Simulation summary

With HSE06, we obtain for a vacant O site with NH introduced, near the interface of amorphous SiO<sub>2</sub> on amorphous InGaZnO<sub>4</sub> (0.3 Å deep in a-SiO<sub>2</sub>, measured from interface 1) (remark: one site in one model; the passivant doesn't stay bonded at the defect) a total spin magnetic moment (q = +1) of 1 Bohr magnetons and a Hirshfeld spin population of the most spin-polarized atom, N, charge state +1 of 0.78 Bohr magnetons.

Calculations on a lone H atom on freestanding monolayer h-BN hosting a 21.8° tilt boundary of 5–7 rings with homonuclear B–B bonds (lower-side approach, landing configuration, relaxed defect asymmetric between its two faces, one called upper) with rev-vdW-DF2 on r2SCAN+rVV10 geometries yield a total magnetization of 1 Bohr magnetons.

With HSE06+D3(BJ), we obtain for an O vacancy near the interface of amorphous Al2O3 on monolayer WSe2 (2.5 Å into the amorphous Al2O3 from interface 2, at a site bonded to 3 Al) (remark: one site in one model) a total spin magnetic moment (q = 0) of 0.00 Bohr magnetons and a d<sub>min</sub>(Al–Al) across the vacancy, q = 0 of 2.71 Å.

With HSE06, we obtain for substitutional In on the P site near the In-terminated InP(001) surface covered with Al<sub>2</sub>O<sub>3</sub> (4.7 Å into the InP from interface 2, the lower cation-terminated (001) face of InP against Al2O3, at a site bonded to 4 In) (remark: one site in one model) a total spin magnetic moment (q = -2) of 0.00 Bohr magnetons, a d<sub>min</sub> of the In atom (bond to In, q = -2) of 2.643 Å and an IAO charge of the In atom, charge state -2 of -0.41 e.

With HSE06, we obtain for N_O with added H near the a-Al<sub>2</sub>O<sub>3</sub>/a-InGa<sub>3</sub>Zn<sub>2</sub>O<sub>8</sub> interface (0.2 Å deep in a-InGa<sub>3</sub>Zn<sub>2</sub>O<sub>8</sub>, measured from interface 1) (remark: one site in one model; the passivant doesn't stay bonded at the defect) a total spin magnetic moment (q = +2) of 0.00 Bohr magnetons.

With HSE06, we obtain for an O vacancy with 2 Y in place of 2 Hf beside it near the interface of monoclinic HfO2(001) on amorphous SiO2 (0.2 Å into the monoclinic HfO2 from interface 1) (remark: one site in one model; the defect moves or rebonds away from this site) a total spin magnetic moment (q = +2) of 0.00 Bohr magnetons.

Calculations on an O vacancy with added H near the interface of amorphous ZrO2 on amorphous Al2O3 (0.1 Å into the amorphous Al2O3 from interface 1) with HSE06 (remark: one site in one model) yield a total spin magnetic moment (q = +1) of 0.00 Bohr magnetons, a shortest bond distance from the H atom, to a neighbouring Al, charge state +1 of 1.746 Å and an IAO charge of the H atom, charge state +1 of -0.31 e.

With HSE06, we obtain for a Si vacancy near the Si<sub>4</sub>O<sub>5</sub>N<sub>2</sub>/Si(001) interface (3.4 Å into the Si from interface 1, Si coordination 4) (remark: one site in one model) a total spin magnetic moment (q = -1) of 1 Bohr magnetons, a d<sub>min</sub>(Si–Si) across the vacancy, q = -1 of 2.70 Å and a Hirshfeld spin population of the most spin-polarized atom, Si, charge state -1 of 0.48 Bohr magnetons.

Calculations on a Si vacancy near the interface of Si2N2O on Si(001) (3.5 Å into the Si from interface 1, at a site bonded to 4 Si) with HSE06 (remark: one site in one model; a broken-symmetry spin state) yield a total spin magnetic moment (q = -1) of 1 Bohr magnetons, a d<sub>min</sub>(Si–Si) across the vacancy, q = -1 of 3.49 Å and a Hirshfeld spin population of the most spin-polarized atom, Si, charge state -1 of -0.52 Bohr magnetons.

Calculations on an As vacancy near the interface of Al2O3 on As-terminated In0.5Ga0.5As(001) (9.7 Å into the In0.5Ga0.5As from interface 1, the upper As-terminated (001) face of In0.5Ga0.5As against Al2O3, at a site bonded to 2 Ga + 2 In) with HSE06 (remark: one site in one model) yield a total spin magnetic moment (q = 0) of 1 Bohr magnetons, a d<sub>min</sub>(In–In) across the vacancy, q = 0 of 3.02 Å and a Hirshfeld spin population of the most spin-polarized atom, Ga, charge state 0 of 0.32 Bohr magnetons.

With HSE06, we obtain for N replacing O near the interface of a SiO<sub>2</sub> overlayer on Si<sub>3</sub>N<sub>4</sub> (2-coordinated site (all Si) in amorphous SiO<sub>2</sub>, 1.4 Å away from interface 2) (remark: one site in one model) a total spin magnetic moment (q = 0) of 1 Bohr magnetons, a shortest bond distance from the N atom, to a neighbouring Si, charge state 0 of 1.714 Å, an IAO charge of the N atom, charge state 0 of -0.78 e and a Hirshfeld spin population of the most spin-polarized atom, N, charge state 0 of 0.71 Bohr magnetons.

With HSE06, we obtain for P_Si + H near the 4H-SiC/SiO<sub>2</sub> interface (polar faces) (4H-SiC(0001) Si-face/SiO<sub>2</sub>, interface no. 1, 3.2 Å on the semiconductor side) (remark: one site in one model; the passivant doesn't stay bonded at the defect) a total spin magnetic moment (q = +2) of 0.00 Bohr magnetons.

With HSE06, we obtain for an O vacancy with added 2 H near the interface of HfO2 on Ge(001) (0.4 Å into the amorphous HfO2 from interface 1, the upper (001) face of Ge against HfO2) (remark: one site in one model) a total spin magnetic moment (q = +4) of 0.00 Bohr magnetons.

With HSE06+D3(BJ), we obtain for an S vacancy with added 2 H near the interface of amorphous SiO2 on monolayer MoS2 (1.5 Å into the monolayer MoS2 from interface 1) (remark: one site in one model) a total spin magnetic moment (q = +1) of 1 Bohr magnetons and a Hirshfeld spin population of the most spin-polarized atom, Mo, charge state +1 of 0.74 Bohr magnetons.

Calculations on V_O near the interface of amorphous HfO<sub>2</sub> deposited on monolayer WSe<sub>2</sub> (3-coordinated site (all Hf) in amorphous HfO<sub>2</sub>, 2.5 Å away from interface 1) with HSE06+D3(BJ) (remark: one site in one model) yield a total spin magnetic moment (q = 0) of 0.00 Bohr magnetons and a d<sub>min</sub>(Hf–Hf) across the vacancy, q = 0 of 3.19 Å.

Calculations on interstitial H near the interface of Si<sub>3</sub>N<sub>4</sub> on the polar faces of GaN (amorphous Si<sub>3</sub>N<sub>4</sub> side of interface 1, 1.0 Å in, GaN Ga face (0001), bonds to 1 N when q = +1, to 1 Si when q = -1) with HSE06 (remark: one site in one model) yield a total spin magnetic moment (q = +1) of 0.00 Bohr magnetons, a shortest bond distance from the H atom, to a neighbouring N, charge state +1 of 1.023 Å and an IAO charge of the H atom, charge state +1 of 0.31 e.